At the DFT-r2SCAN level, Li3Cr2O5 [C2, No. 5] shows a volume of 8.4 Å³/atom.